Q: What does RPBE ΔSCF on r²SCAN+rVV10 geometries give for a surface Mo atom (bonded to H and 10 Mo; level with the adsorbate-free surface's top heavy atom; one of 4 alike) beside reacted SiH2I2 (split into Si (on Mo), 2 × H (on Mo) and 2 × I (on Mo)) on bare Mo(110) (coverage 0.89 per nm²) (remark: its lab check passed, but had no case like this; other products may be lower)?
A: The BE(Mo 3d5/2) relative to the Fermi edge with single-line experimental calibration is 227.73 eV and the Mo 3d5/2 CLS relative to the substrate component is -0.17 eV.